DFT results

Task: estimate the HSE06+D3 result for monoclinic YAlCl6 (C2, No. 5) (+1% biaxial strain parallel to (001)).
Answer: unit cell dimension a 6.507 angstrom, b-axis length 11.28 angstrom, unit-cell edge length c 6.396 angstrom, theoretical density 2.476 g/cm³, ⟨dNN⟩ 2.373 angstrom and shortest Cl–neighbor distance in the first coordination shell 2.326 angstrom

Q: What does DFT-r2SCAN give for hexagonal Ta2IrAl3 (P63/mmc, No. 194)?
A: The unit cell dimension a is 5.131 angstrom, the unit-cell edge length c is 8.034 angstrom, the theoretical density is 11.52 g/cm³, the ⟨dNN⟩ is 2.631 angstrom, the shortest Ta–neighbor distance in the first coordination shell is 2.870 angstrom and the first-shell Ta bond distance (max.) is 3.176 angstrom.

Task: estimate the DFT-PBEsol result for tetragonal Mn2Fe3Pt2Ni3 (P4/mmm, No. 123) (remark: doubtful).
Answer: unit cell dimension a 2.641 angstrom, unit-cell edge length c 17.45 angstrom, theoretical density 11.51 g/cm³ and ⟨dNN⟩ 2.515 angstrom

Task: estimate the DFT-r2SCAN result for tetragonal UIrGa5 (P4/mmm, No. 123).
Answer: unit cell dimension a 4.311 angstrom, unit-cell edge length c 6.676 angstrom, theoretical density 10.43 g/cm³, ⟨dNN⟩ 2.654 angstrom, shortest U–neighbor distance in the first coordination shell 2.933 angstrom and first-shell U bond distance (max.) 3.338 angstrom
Experiment gives it a = 4.317, c = 6.745 Å (HoCoGa5 type, diffraction).

Task: estimate the r²SCAN+D3(BJ) result for IrSeBr (Pmmn) (at 3 GPa).
Answer: unit cell dimension a 3.690 angstrom, b-axis length 4.847 angstrom, unit-cell edge length c 7.231 angstrom, theoretical density 9.016 g/cm³, ⟨dNN⟩ 2.468 angstrom and shortest Se–neighbor distance in the first coordination shell 2.440 angstrom

Q: What does r²SCAN+rVV10 give for rhombohedral ScGe3BiTe6 (R3m, No. 160) (at 4 GPa)?
A: The unit cell dimension a is 4.081 angstrom, the unit-cell edge length c is 61.75 angstrom, the theoretical density is 6.923 g/cm³, the ⟨dNN⟩ is 2.832 angstrom, the shortest Ge–neighbor distance in the first coordination shell is 2.743 angstrom and the first-shell Ge bond distance (max.) is 2.776 angstrom.

Q: What does DFT-r2SCAN give for tetragonal BaCuAg2In (I4mm, No. 107) (+1.5% uniaxial strain parallel to [001])?
A: The unit cell dimension a is 4.923 angstrom, the unit-cell edge length c is 10.08 angstrom, the theoretical density is 7.221 g/cm³, the ⟨dNN⟩ is 2.821 angstrom, the shortest Cu–neighbor distance in the first coordination shell is 2.646 angstrom and the first-shell Cu bond distance (max.) is 2.669 angstrom.

Task: estimate the DFT-r2SCAN result for triclinic ordered Ta1.5Nb0.5O5 (P1, No. 1) (-1.5% uniaxial strain parallel to [100]).
Answer: unit cell dimension a 4.803 angstrom, b-axis length 5.578 angstrom, unit-cell edge length c 6.868 angstrom, theoretical density 7.895 g/cm³, ⟨dNN⟩ 1.886 angstrom and shortest O–neighbor distance in the first coordination shell 1.812 angstrom

Task: estimate the HSE06+D3 result for monoclinic ordered Al0.5Ga0.5Te (Cm, No. 8) (-1.5% biaxial strain parallel to (001)).
Answer: unit cell dimension a 6.979 angstrom, b-axis length 12.09 angstrom, unit-cell edge length c 9.019 angstrom, theoretical density 4.770 g/cm³, ⟨dNN⟩ 2.557 angstrom and shortest Ga–neighbor distance in the first coordination shell 2.479 angstrom

Task: estimate the DFT-r2SCAN result for monoclinic ZrTi4Ir (C2/m, No. 12).
Answer: unit cell dimension a 9.813 angstrom, b-axis length 4.527 angstrom, unit-cell edge length c 5.583 angstrom, theoretical density 7.602 g/cm³, ⟨dNN⟩ 2.662 angstrom and β angle of the conventional unit cell 123.2 degrees

Q: What does DFT-r2SCAN give for Hf2Zr3N4 (P-3m1) (+1.5% biaxial strain in the (0001) plane)?
A: The unit cell dimension a is 3.268 angstrom, the unit-cell edge length c is 13.07 angstrom, the theoretical density is 9.429 g/cm³, the ⟨dNN⟩ is 2.281 angstrom, the shortest Hf–neighbor distance in the first coordination shell is 2.243 angstrom and the first-shell Hf bond distance (max.) is 2.273 angstrom.

Q: What does r²SCAN+rVV10 give for rhombohedral NbSn2S6 (R-3, No. 148)?
A: The unit cell dimension a is 6.346 angstrom, the unit-cell edge length c is 17.50 angstrom, the theoretical density is 4.266 g/cm³ and the ⟨dNN⟩ is 2.508 angstrom.

Task: estimate the DFT-r2SCAN result for hexagonal Hf3GaC2 (P63/mmc, No. 194).
Answer: unit cell dimension a 3.287 angstrom, unit-cell edge length c 19.16 angstrom, theoretical density 11.66 g/cm³ and ⟨dNN⟩ 2.367 angstrom

Q: What does DFT-HSE06 give for Mg2BeZn2Te5 (I-4m2) (-1.6% uniaxial strain along [110])?
A: The unit cell dimension a is 4.302 angstrom, the unit-cell edge length c is 31.51 angstrom, the theoretical density is 4.708 g/cm³, the ⟨dNN⟩ is 2.643 angstrom, the shortest Be–neighbor distance in the first coordination shell is 2.515 angstrom and the first-shell Be bond distance (max.) is 2.515 angstrom.

Task: estimate the HSE06+D3 result for tetragonal niobium(V) fluoride (NbF5) (P4/n, No. 85) (at 4.5 GPa).
Answer: unit cell dimension a 5.947 angstrom, unit-cell edge length c 4.123 angstrom, theoretical density 4.280 g/cm³, ⟨dNN⟩ 1.853 angstrom, shortest F–neighbor distance in the first coordination shell 1.848 angstrom and first-shell F bond distance (max.) 1.878 angstrom
In the lab, NbF5 (monoclinic, C2/m) at ambient pressure shows a density of 3.54 g/cm³ (single crystal).

Task: estimate the DFT-PBEsol result for tetragonal strontium titanium oxide (SrTiO3) (I4/m, No. 87) (-2% biaxial strain parallel to (001)).
Answer: unit cell dimension a 11.97 angstrom, unit-cell edge length c 3.761 angstrom, theoretical density 4.526 g/cm³, ⟨dNN⟩ 1.931 angstrom, shortest Ti–neighbor distance in the first coordination shell 1.789 angstrom and first-shell Ti bond distance (max.) 1.946 angstrom
In the lab, unstrained SrTiO3 (Pm-3m) shows a density of 5.13 g/cm³ (specific gravity).

Task: estimate the DFT-PBEsol result for MnIrCoSn (F-43m).
Answer: unit cell dimension a 6.108 angstrom, theoretical density 12.38 g/cm³ and ⟨dNN⟩ 2.645 angstrom

Q: What does DFT-PBEsol give for tetragonal CrPt5P (P4/mmm, No. 123) (↑↓↑↓ spin stacking of (001) planes)?
A: The unit cell dimension a is 3.894 angstrom, the unit-cell edge length c is 6.844 angstrom, the theoretical density is 16.93 g/cm³ and the ⟨dNN⟩ is 2.520 angstrom.

Q: What does DFT-r2SCAN give for CoAl2 (I4/mmm)?
A: The unit cell dimension a is 3.007 angstrom, the unit-cell edge length c is 8.318 angstrom, the theoretical density is 4.987 g/cm³ and the ⟨dNN⟩ is 2.479 angstrom.

Q: What does DFT-r2SCAN give for orthorhombic Cu2HgGeSe2Te2 (Amm2, No. 38) (+3.6% uniaxial strain parallel to [100])?
A: The unit cell dimension a is 8.809 angstrom, the b-axis length is 8.512 angstrom, the unit-cell edge length c is 11.19 angstrom, the theoretical density is 6.438 g/cm³, the ⟨dNN⟩ is 2.521 angstrom and the shortest Cu–neighbor distance in the first coordination shell is 2.421 angstrom.

Task: estimate the DFT-HSE06 result for Na3LiB4C4 (P-6m2).
Answer: unit cell dimension a 5.568 angstrom, unit-cell edge length c 4.063 angstrom, theoretical density 2.545 g/cm³ and ⟨dNN⟩ 1.932 angstrom

Task: estimate the DFT-r2SCAN result for hexagonal Ti2ZrRuN4 (P-6m2, No. 187) (at 9 GPa).
Answer: unit cell dimension a 2.945 angstrom, unit-cell edge length c 10.80 angstrom, theoretical density 7.041 g/cm³, ⟨dNN⟩ 2.123 angstrom, shortest Ru–neighbor distance in the first coordination shell 2.251 angstrom and first-shell Ru bond distance (max.) 2.251 angstrom

Task: estimate the DFT-PBEsol result for Zr4Si4Te2SeS (I4mm).
Answer: unit cell dimension a 5.082 angstrom, unit-cell edge length c 17.92 angstrom, theoretical density 6.053 g/cm³ and ⟨dNN⟩ 2.687 angstrom

Task: estimate the r²SCAN+D3(BJ) result for triclinic C6H3F5O3Se (P-1, No. 2) (at 1 GPa).
Answer: unit cell dimension a 4.571 angstrom, b-axis length 5.021 angstrom, unit-cell edge length c 16.82 angstrom, theoretical density 2.587 g/cm³, ⟨dNN⟩ 1.278 angstrom and shortest Se–neighbor distance in the first coordination shell 1.656 angstrom